Calculated properties

## gaseous PtF(acac), name: (acetylacetonato)fluoroplatinum
binary-encounter-Bethe (BEB) theory on G0W0 levels//ωB97X-D3(BJ) results
remark: not checked against measurements
total electron-impact ionization cross section Q$_{ion}$(70 eV): 23.4 Å²
total electron-impact ionization cross section Q$_{ion}$(100 eV): 23.3 Å²
total electron-impact ionization cross section Q$_{ion}$(200 eV): 19.3 Å²
total electron-impact ionization cross section Q$_{ion}$(500 eV): 11.8 Å²
total electron-impact ionization cross section Q$_{ion}$(1000 eV): 7.24 Å²